{"compound": "slab model of the monoclinic ZrO2 (001) surface (P21/c, free-standing, 6 cation layers)", "system": "with 1 × (O replaced by 2 Cl) on each face per 27 Å² cell", "method": "r2SCAN+rVV10", "remark": "not checked against measurements", "CN_eff (cation layer 1 from the surface, two-face average)": 5.4, "CN_eff (cation layer 2 from the surface, two-face average)": 7.0, "CN_eff (cation layer 3 from the surface, two-face average)": 6.7}
{"compound": "a free-standing (210) film of 5 cation layers cut from antipolar orthorhombic (Pbca) Hf0.5Zr0.5O2", "system": "indexed on a 10.0 × 5.2 × 5.1 Å cell, Hf and Zr in alternate planes, bare", "method": "r2SCAN+rVV10", "remark": "not checked against measurements", "ECoN in cation layer 1 (numbered from the side with the higher vacuum level)": 4.5, "ECoN in cation layer 2 (numbered from the side with the higher vacuum level)": 6.6, "ECoN in cation layer 3 (numbered from the side with the higher vacuum level)": 6.9, "ECoN in cation layer 4 (numbered from the side with the higher vacuum level)": 6.6, "ECoN in cation layer 5 (numbered from the side with the higher vacuum level)": 5.3}
{"compound": "freestanding HfO2 membrane with (110) faces and 8 cation layers, derived from the polar oIII polymorph (Pca2_1)", "system": "polar axis c, with 3 HF taken up on each face per 36 Å² cell", "method": "r2SCAN+rVV10", "remark": "not checked against measurements", "CN_eff (cation layer 1 from the surface, two-face average)": 6.6, "CN_eff (cation layer 2 from the surface, two-face average)": 6.6, "CN_eff (cation layer 3 from the surface, two-face average)": 6.8, "CN_eff (cation layer 4 from the surface, two-face average)": 6.8}